crystal & symmetry & system & functional & remark & result \\
\hline
4H-SiC(0001) with each top Si singly capped by H, 9.2 H per nm² of which are replaced by I & - & 0.98 nm² cell & rev-vdW-DF2//r2SCAN+rVV10 & a rebuilt layer, which a real surface needn't reach; on the hexagonally stacked one of this polytype's two terraces; r2SCAN+rVV10 missed its lab check on level shifts & E_vac(modified) − E_vac(unmodified), each relative to the potential deep in the slab 0.68 eV \\
the Si adatom on Mo/Si-terminated C11b MoSi2(103) & - & ideal cut & r2SCAN + transition-state theory with r2SCAN vibrations & this method missed its lab check on pure metals' adatoms; may include the magnetism of the slab's underside; this ideal face wouldn't be stable in equilibrium & log10 D_defect (cm²/s) at 300 °C, ∥ [010] -7.9 \\
bare Ag(111) & - & reaction WCl5 → WCl4* + Cl* (dissociative adsorption), 1.15 nm² cell & r2SCAN+rVV10 & - & ΔE_ZPE of the intrinsic activation barrier (adsorbed state → TS) -0.01 eV; change in the transition-state energy on including ZPE, versus separated reactants -0.01 eV; ZPE(adsorbed state before reaction) − ZPE(separated reactants) 0.00 eV; change in the product's energy relative to the separated reactants on including ZPE -0.01 eV \\
clean (110) surface of molybdenum & - & N atom (bonded to 2 C and Hf; one of 2 alike) of intact adsorbed HfCp(NMe2)3, coverage 0.89 per nm² & PBEsol ΔSCF on r2SCAN+rVV10 geometries & not checked against measurements; partly dissociated, with a bond stretched by over 18% & core-level N 1s binding-energy shift (relative to N bonded to 2 C and Hf in gaseous HfCp(NMe2)3, a mean over 3 such atoms, after adding the adsorbate-free surface's work function) -0.28 eV \\
RuOF4(ads) → RuOF3(ads) + F(ads) on Ru(0001) at a CO precoverage of 7.9 nm⁻² & - & 1.02 nm² cell & rev-vdW-DF2 & this method missed its lab check on clean surfaces' barriers & activation energy (E_a) relative to the adsorbed reactant state 0.29 eV; transition-state energy relative to the gas-phase reactant -3.61 eV; E_TS(covered) − E_TS(clean), both relative to the gas phase 0.75 eV \\
amorphous mixed oxide of indium, gallium and zinc in the atomic proportions 2:3:1 & - & O atom (bonded to 2 In, 1 Ga and 1 Zn; 3.36 Å from the defect) at an O vacancy (charge 0; the missing O was bonded to 1 In and 2 Ga; nearest metals Ga at 1.6 Å, In at 1.7 Å, Ga at 2.2 Å, Zn at 2.9 Å and In at 3.1 Å) & LAK on r2SCAN geometries & such values missed their lab check; a learned potential made the glass; the sign means little, as η is near 1 & ¹⁷O quadrupole coupling C_Q (eQV_zz/h) 1.92 MHz \\
β-Si3N4 & P63/m & B on Si's site next to Hf on Si's site, charge 0, spin 1/2, about Cs symmetry, nucleus: Hf with 5 N at 1.97 to 2.62 Å, part of the defect, 2.04 Å from the atom with the most spin & HSE06 hybrid DFT & - & integrated spin magnetization in the atom's Voronoi volume -0.009 electrons; atomic s spin population ρ_s (PAW sphere) -0.001 electrons; PAW-sphere p spin population of the atom 0.002 electrons; d-orbital spin population in the atom's PAW sphere -0.014 electrons \\
cubic Y2O3 & Ia-3 & Zn on Y's site, charge +1, spin 1, on the Y site with 6 O at a mean 2.28 Å, about C2 symmetry, nucleus: O with 1 Zn at 2.00 Å and 3 Y at 2.29 to 2.33 Å, 3.02 Å from the atom with the most spin, mean of 2 alike & r2SCAN on HSE06 geometries & a lower, rearranged state exists & ¹⁷O quadrupolar coupling constant C_Q -2.79 MHz; integrated spin magnetization in the atom's Voronoi volume 0.035 electrons \\
SrF2(111) facet & - & reaction SrBr* + F* + HBr(g) → SrBr2* + HF(g) at a top Sr atom (originally bonded to 7 F), 1.29 nm² cell & RPBE//r2SCAN+rVV10 & not checked against measurements; a state may be metastable & ΔE of ligand uptake 0.07 eV \\
Ga vacancy near the SiO2 interface on both polar faces of GaN & - & 0.6 Å into the GaN from interface 1, the Ga face, (0001), of GaN against SiO2, at a site bonded to 3 N + 1 O, Fermi level at the VBM of GaN, against α-Ga & r2SCAN meta-GGA & one site in one model; includes a wider rearrangement of the stack; not converged with the cell's size; not checked against measurements & ΔE_f, charge state +3 2.90 eV \\
Al2O3 on (110) In0.5Ga0.5As & - & Al atom (bonded to 4 O at 1.79 to 1.89 Å and 1 F at 1.83 Å; bonded to the added F; 1.4 Å into the amorphous Al2O3 from the interface) at a Ga dangling bond (backed by three As) with added F (charge 0; 0.6 Å into the In0.5Ga0.5As from the interface) in a stack & HSE06 hybrid DFT & one small model of the interface; the alloy is an ordered stand-in & ground-state IAO charge of Al 1.36 e \\
Nb4 cluster on Pt(111) & - & lowest heaped or upright form & r2SCAN+rVV10 & the program warned about an electronic state & closest Nb···Nb contact within the cluster 2.53 angstrom; d_min to surface Pt 2.52 angstrom; Q_Bader of the cluster 2.91 e; cluster-projected net spin moment, Hirshfeld scheme 1.0 μB; cluster–support adhesion energy, E_adh (gas-phase cluster fixed in the adsorbed geometry as reference, positive for binding) 14.69 eV \\
Hf(N(CH3)2)4 adsorbed on Si-terminated HfSi(210) (axes b < c < a) & - & - & detailed balance with unit sticking on rev-vdW-DF2 & this method missed its lab check on binding energies & log10(k_des/s⁻¹) at 200 °C -5.1; log10(k_des/s⁻¹) at 300 °C -0.1; log10(k_des/s⁻¹) at 400 °C 3.4 \\
reaction TiCpCl3* → Ti(cyclo[CCHCHCHCH])Cl3* + H* on Al-terminated γ-TiAl(110) precovered with 6.6 H per nm² & - & 1.37 nm² cell & rev-vdW-DF2 & this method missed its lab check on clean surfaces' barriers; the layer has a lower arrangement that the search missed; counts from the reactant's rearranged layer; the top may be too high, as its layer is in a higher form than the reactant's; it binds differently on the clean surface & E_TS(covered) − E_TS(clean), both relative to the gas phase -0.59 eV \\
clean (110) surface of tungsten & - & band of the symmetric C-H stretch of CH2 bonded to C and S (one mode per cell) at the reacting site after the step EtSH → SEt* + H* (EtSH dissociates at a bond to H), 1.1 nm² cell & GGA-PBEsol & such values missed their lab check in r2SCAN+rVV10; the product may have lower forms & harmonic frequency 2974 cm-1 \\
monoclinic HfO2 & - & nearest-neighbor F_O–Ca_Hf pair, charge 0, spin 1/2, on the O site with 3 Hf at a mean 2.08 Å, about C1 symmetry, nucleus: F with 2 Hf at 2.09 to 2.22 Å and 1 Ca at 2.23 Å, part of the defect, 2.94 Å from the atom with the most spin & r2SCAN on HSE06 geometries & this charge is never the stable one & integrated spin magnetization in the atom's Voronoi volume 0.001 electrons \\